Calculated properties

ordered Mg0.5Hg0.5SO4 [C2/m, no. 12] was studied in r2SCAN, where its magnitude of e²qQ/h at the Hg site equals 381 MHz, its max. NQR freq. (Hg) equals 194 MHz and its EFG asymmetry parameter η at the S site equals 0.19.

Mg2Ag8Au [C2/m, no. 12] was studied in r2SCAN, where its magnitude of e²qQ/h at the Au site equals 46.7 MHz and its max. NQR freq. (Au) equals 23.4 MHz.

La4Ga2N [C2/m] was studied in r2SCAN, where its magnitude of e²qQ/h at the N site equals 0.102 MHz and its max. NQR freq. (N) equals 0.097 MHz.

Within r²SCAN+rVV10, Sr2Ag3AuSb4 [P-4m2] is found to have a magnitude of e²qQ/h at the Au site of 69.8 MHz and a max. NQR freq. (Au) of 34.9 MHz.

Within r²SCAN+rVV10, Cs2AuBr7 [I4/mmm] is found to have a magnitude of e²qQ/h at the Au site of 65.9 MHz and a max. NQR freq. (Au) of 33.0 MHz.

Within r2SCAN, NiRhIr [I4mm, no. 107] is found to have a magnitude of e²qQ/h at the Ir site of 73.4 MHz and a max. NQR freq. (Ir) of 36.7 MHz.

LaIrCu4 [Cmmm, no. 65] was studied in r2SCAN, where its magnitude of e²qQ/h at the Ir site equals 573 MHz and its max. NQR freq. (Ir) equals 319 MHz.

Within r2SCAN, Nb2Ir2GaSb [I-42d, no. 122] is found to have a magnitude of e²qQ/h at the Ir site of 209 MHz and a max. NQR freq. (Ir) of 118 MHz.

Within r2SCAN, ScMg8Au6 [R-3] is found to have a magnitude of e²qQ/h at the Au site of 145 MHz and a max. NQR freq. (Au) of 73.7 MHz.

Within r2SCAN, Na2LiHgF6 [P1] is found to have a magnitude of e²qQ/h at the Hg site of 148 MHz and a max. NQR freq. (Hg) of 74.4 MHz.

SrAuBi [P63/mmc, no. 194] was studied in r²SCAN+rVV10, where its magnitude of e²qQ/h at the Au site equals 386 MHz and its max. NQR freq. (Au) equals 193 MHz.

Cs2BaHgSb2 [Pmc21, no. 26] was studied in r²SCAN+rVV10, where its magnitude of e²qQ/h at the Hg site equals 443 MHz and its max. NQR freq. (Hg) equals 222 MHz.

Within r2SCAN, Cu2Au2Sb [P4/mbm, no. 127] is found to have a magnitude of e²qQ/h at the Au site of 136 MHz and a max. NQR freq. (Au) of 73.7 MHz.

Within r2SCAN, Zr3IrPdAuZn3 [P-6, no. 174] is found to have a magnitude of e²qQ/h at the Ir site of 785 MHz and a max. NQR freq. (Ir) of 392 MHz.

Ta2Ni9Ir [P-1, no. 2] was studied in r2SCAN, where its magnitude of e²qQ/h at the Ir site equals 261 MHz and its max. NQR freq. (Ir) equals 132 MHz.

Within r²SCAN+rVV10, BiIrTe [P21/c, no. 14] is found to have a magnitude of e²qQ/h at the Ir site of 120 MHz and a max. NQR freq. (Ir) of 65.5 MHz.

CaIrF6 [C2/m, no. 12] was studied in r2SCAN, where its magnitude of e²qQ/h at the Ir site equals 919 MHz and its max. NQR freq. (Ir) equals 459 MHz.

Within r2SCAN, Sc4PdAu2Zn [R-3m, no. 166] is found to have a magnitude of e²qQ/h at the Au site of 32.4 MHz and a max. NQR freq. (Au) of 16.2 MHz.

Within r2SCAN, YPtAu [I4mm] is found to have a magnitude of e²qQ/h at the Au site of 184 MHz and a max. NQR freq. (Au) of 92.1 MHz.

Within r2SCAN, Ba2AuZn [P4/mmm, no. 123] is found to have a magnitude of e²qQ/h at the Au site of 126 MHz and a max. NQR freq. (Au) of 63.0 MHz.

Within r2SCAN, ordered Cs1.5K0.5OsO4 [P-3m1, no. 164] is found to have a magnitude of e²qQ/h at the Os site of 33.8 MHz and a max. NQR freq. (Os) of 16.9 MHz.

Cs2Rb5Au3O2 [I4/mmm, no. 139] was studied in r2SCAN, where its magnitude of e²qQ/h at the O site equals 0.014 MHz.

Sr6AlIr2O12 [C2/m, no. 12] was studied in r2SCAN, where its magnitude of e²qQ/h at the Ir site equals 31.4 MHz and its max. NQR freq. (Ir) equals 17.6 MHz.

HfRuPtAl [I-4m2, no. 119] was studied in r2SCAN, where its magnitude of e²qQ/h at the Ru site equals 24.9 MHz, its max. NQR freq. (Ru) equals 7.46 MHz, its platinum electric field gradient (Vzz) equals 10.4 ×10²¹ V/m² and its EFG asymmetry parameter η at the Pt site equals 0.00.